Simulation summary

Compound; Space group; Case; Method; Remark; Result; lab value
CdMgSeTe; R3m, No. 160; -; PBEsol+D3(BJ); -; CBM effective mass 0.13 m₀; -
orthorhombic germanium selenide; -; uniaxially strained by +0.5% along [010]; LDA; -; "strain energy E_s 0.106 meV per atom; uniaxial tensile stress (negative in compression) 0.311 GPa"; -
In2Se2S; Cm; -; rVV10; -; minimum optical phonon frequency ω_min at the Γ point (imaginary modes negative) 29.91 1/cm; -
HfN6Ti4Zr; P3m1, No. 156; -; HSE06; -; density of states within about 0.4 eV of the Fermi energy 0.317 states/eV per atom; -
Cl6RbV; F-43m, No. 216; at the lattice parameters of KVCl6; HSE06; -; theoretical E_g 2.0 eV; -
AgCa6Pt; Amm2, No. 38; -; PET-OMat-S (machine-learned potential); without LO-TO splitting; highest-frequency Γ mode without LO–TO splitting 187 1/cm; -
Cu2MnSe4Si; I-42m, No. 121; ε_biax = +1.6% in the (001) plane, all other strains zero; PBEsol; without LO-TO splitting; highest-frequency Γ mode without LO–TO splitting 376 1/cm; -
As2NaO7Y; C2, No. 5; uniaxially strained by -1% along [100]; r²SCAN; without LO-TO splitting; highest-frequency Γ mode without LO–TO splitting 911 1/cm; -
Cd2HgMgS4; Pm, No. 6; uniaxially strained by -1.2% along [001]; r²SCAN; -; cell volume per atom 25 Å^3/atom; -
Al4AsP2Sb; R3m, No. 160; ε_biax = +3% in the (0001) plane, all other strains zero; PBEsol; -; theoretical E_g 0.5 eV; -
Ba3Bi2O5Se; P4/mmm, No. 123; -; PBEsol; -; minimum optical phonon frequency ω_min at the Γ point (imaginary modes negative) -61.59 1/cm; -
tetragonal Ge3Ru2; -; under an applied pressure of 3 GPa; HSE06; -; theoretical E_g 0.8 eV; Ge3Ru2 (high-temperature, P-4c2) at ambient pressure: band gap = 0.34 eV (thermal gap)
KHgBiBr3Cl3; P1; -; AM05; -; CBM effective mass 0.87 m₀; -
WVTe4; P-6m2; -; r²SCAN+rVV10; -; ΔE_f -0.2 eV atom⁻¹; -
As2Rh2Sr; P3_221, No. 154; at the lattice parameters of SrRh2P2; HSE12s; -; theoretical minimum direct band gap 0.636 eV; -
AuSTeY; R-3m, No. 166; -; HSE12; -; theoretical E_g 2.0 eV; -